Computed values

ωB97M(2)//PBE0-D3(BJ) run on gas-phase reaction Ir(acac)(cod) → Ir(acac) + cod, acac: acetylacetonato, cod: 1,5-cyclooctadiene (remark: not checked against measurements) finished: BDE_298 = 515.3 kJ mol⁻¹
r2SCAN-D4//PBE0-D3(BJ) run on the gas-phase reaction PMe2(OiPr) → PMe2 + OiPr (remark: not checked against measurements) finished: BDE_298 = 330.3 kJ mol⁻¹
ωB97M-V//PBE0-D3(BJ) in PySCF run on the gas-phase reaction SnI → Sn + I (remark: spin-orbit coupling is treated only roughly) finished: BDE_298 = 239.0 kJ mol⁻¹
r2SCAN-D4//PBE0-D3(BJ) run on gas-phase reaction HfCl3(Me-amd) → HfCl3 + Me-amd, Me-amd: N,N'-dimethylacetamidinato (remark: not checked against measurements) finished: BDE_298 = 466.0 kJ mol⁻¹
ωB97M-V//PBE0-D3(BJ) run on gas-phase reaction SnHEt3 → SnHEt2 + Et finished: BDE_298 = 269.4 kJ mol⁻¹, G(products) − G(reactants) at 298 K and 1 bar = 213 kJ mol⁻¹, G(products) − G(reactants) at 500 K and 1 bar = 172 kJ mol⁻¹, G(products) − G(reactants) at 700 K and 1 bar = 132 kJ mol⁻¹
ωB97M(2)//PBE0-D3(BJ) run on gas-phase reaction AsMe2(SMe) → AsMe2 + SMe (remark: not checked against measurements) finished: BDE_298 = 258.9 kJ mol⁻¹
ωB97M(2)//PBE0-D3(BJ) run on the gas-phase reaction MoO(OEt)4 → MoO(OEt)3 + OEt (remark: not checked against measurements) finished: BDE_298 = 287.7 kJ mol⁻¹
ωB97M-V//PBE0-D3(BJ) run on gas-phase reaction GeH3(OSiMe3) → GeH3 + OSiMe3 (remark: not checked against measurements) finished: BDE_298 = 426.0 kJ mol⁻¹, G(products) − G(reactants) at 298 K and 1 bar = 380 kJ mol⁻¹, G(products) − G(reactants) at 500 K and 1 bar = 346 kJ mol⁻¹, G(products) − G(reactants) at 700 K and 1 bar = 312 kJ mol⁻¹
r2SCAN-D4//PBE0-D3(BJ) run on gas-phase reaction LuI3 → LuI2 + I (remark: not checked against measurements) finished: BDE_298 = 369.1 kJ mol⁻¹
PBE0-D3(BJ) run on gas-phase reaction Se(iBu)2 → Se(iBu) + iBu finished: BDE_298 = 263.9 kJ mol⁻¹, reaction entropy at 298 K and 1 bar = 201 J/(mol K)
ωB97M(2)//PBE0-D3(BJ) run on the gas-phase reaction HfCp2I2 → HfCp2I + I (remark: not checked against measurements) finished: BDE_298 = 311.6 kJ mol⁻¹
PBE0-D3(BJ) run on the gas-phase reaction Zr(NH2)(NMe2)3 → Zr(NH2)(NMe2)2 + NMe2 (remark: not checked against measurements) finished: BDE_298 = 345.4 kJ mol⁻¹, reaction entropy at 298 K and 1 bar = 175 J/(mol K)
ωB97M-V//PBE0-D3(BJ) run on gas-phase reaction LaCl2Br → LaCl2 + Br (remark: not checked against measurements) finished: BDE_298 = 454.3 kJ mol⁻¹, G(products) − G(reactants) at 298 K and 1 bar = 418 kJ mol⁻¹, G(products) − G(reactants) at 500 K and 1 bar = 392 kJ mol⁻¹, G(products) − G(reactants) at 700 K and 1 bar = 365 kJ mol⁻¹
CCSD(T)//PBE0-D3(BJ) run on gas-phase reaction Ba(OtBu)2 → Ba(OtBu) + OtBu (remark: not checked against measurements) finished: BDE_298 = 393.9 kJ mol⁻¹
ωB97M(2)//PBE0-D3(BJ) run on gas-phase reaction SiCl → Si + Cl finished: BDE_298 = 421.6 kJ mol⁻¹
r2SCAN-D4//PBE0-D3(BJ) run on gas-phase reaction Ga(mmp) → Ga + mmp, mmp: 1-methoxy-2-methyl-2-propoxo (remark: not checked against measurements) finished: BDE_298 = 403.4 kJ mol⁻¹
CCSD(T)//PBE0-D3(BJ) run on gas-phase reaction Zr(SiH3)(OMe)3 → Zr(SiH3)(OMe)2 + OMe (remark: not checked against measurements) finished: BDE_298 = 505.7 kJ mol⁻¹
CCSD(T)//PBE0-D3(BJ) run on gas-phase reaction Sn(NMe2)(OH)3 → Sn(NMe2)(OH)2 + OH (remark: not checked against measurements; the program warned about an electronic state) finished: BDE_298 = 410.0 kJ mol⁻¹
CCSD(T)//PBE0-D3(BJ) run on gas-phase reaction VF3 → VF2 + F (remark: the program warned about an electronic state) finished: BDE_298 = 475.7 kJ mol⁻¹
PBE0-D3(BJ) run on gas-phase reaction W(NtBu)2Me2 → W(NtBu)2Me + Me finished: BDE_298 = 326.6 kJ mol⁻¹, reaction entropy at 298 K and 1 bar = 170 J/(mol K)
PBE0-D3(BJ) run on gas-phase reaction ScCp2(NEt2) → ScCp2 + NEt2 (remark: not checked against measurements) finished: BDE_298 = 290.2 kJ mol⁻¹, reaction entropy at 298 K and 1 bar = 226 J/(mol K)
ωB97M-V//PBE0-D3(BJ) run on the gas-phase reaction AlF3(NH3) → AlF3 + NH3 (remark: this method missed its lab check) finished: BDE_298 = 164.1 kJ mol⁻¹, G(products) − G(reactants) at 298 K and 1 bar = 124 kJ mol⁻¹, G(products) − G(reactants) at 500 K and 1 bar = 96 kJ mol⁻¹, G(products) − G(reactants) at 700 K and 1 bar = 69 kJ mol⁻¹
CCSD(T)//PBE0-D3(BJ) run on the gas-phase reaction SbMe2(OiPr) → SbMe2 + OiPr (remark: not checked against measurements) finished: BDE_298 = 304.5 kJ mol⁻¹
PBE0-D3(BJ) run on gas-phase reaction Te(CF3)Cl → TeCl + CF3 (remark: spin-orbit coupling is treated only roughly) finished: BDE_298 = 190.6 kJ mol⁻¹, reaction entropy at 298 K and 1 bar = 157 J/(mol K)